| compound | case | functional | remark | result |
|---|---|---|---|---|
| HfO2:(La,V) in the polar Pca2₁ phase, on 9.38% and 9.38% of cation sites respectively | no applied stress, one SQS realization with cell contents Hf26La3V3O64 | r2SCAN+rVV10 | the polar phase is strongly distorted | effective coordination of O atoms 2.9; average bond length lav of O 2.074 Å |
| P21/c monoclinic phase of ZrO2 with Sc dopants on 12.5% of cation sites and Mo co-dopants on 6.25% | no applied stress, one SQS realization with cell contents Zr26Sc4Mo2O64 | r2SCAN+rVV10 | - | effective coordination of O atoms 3.3; average bond length lav of O 2.120 Å |
| non-polar orthorhombic (Pbcn) ZrO2 with Ba on 6.25% of the cation sites and Nb on 12.5% of the cation sites | stress-free, one quasi-random Zr26Nb4Ba2O64 cell | r2SCAN+rVV10 | - | effective coordination of O atoms 2.7; average bond length lav of O 2.083 Å |
| Y/V co-doped orthorhombic Pbcn HfO2 with 6.25% Y and 6.25% V on the cation sites | no applied stress, one SQS realization with cell contents Hf28Y2V2O64 | r2SCAN+rVV10 | - | effective coordination of O atoms 2.7; average bond length lav of O 2.052 Å |
| antipolar orthorhombic (Pbca) Hf0.5Zr0.5O2 with Sn on 6.25% of the cation sites | clamped to the polar phase's (001) plane at -2% biaxial strain, in its own lowest orientation, one quasi-random Hf15Zr15Sn2O64 cell | r2SCAN+rVV10 | - | effective coordination of O atoms 3.4; average bond length lav of O 2.139 Å |
| monoclinic Hf0.25Zr0.75O2, space group P21/c, doped with gallium (12.5% of cation sites) and containing 3.12% compensating oxygen vacancies | no applied stress, one SQS realization with cell contents Zr21Hf7Ga4O62 | r2SCAN+rVV10 | - | effective coordination of O atoms 3.3; average bond length lav of O 2.105 Å |
| zinc blende ZnO with Li on 4.17% of the cation sites and Sc on 4.17% of the cation sites | stress-free, one quasi-random Zn44Li2Sc2O48 cell | r2SCAN+rVV10 | - | effective coordination of O atoms 4.0; average bond length lav of O 1.967 Å |
| monoclinic Hf0.5Zr0.5O2 of space group P21/c doped with Al at a 6.25% cation-site fraction and H at a 3.12% anion-site fraction | no applied stress, one SQS realization with cell contents Hf15Zr15Al2O62H2 | r2SCAN+rVV10 | - | effective coordination of O atoms 3.4; average bond length lav of O 2.116 Å; effective coordination of H atoms 2.2; average bond length lav of H 2.045 Å |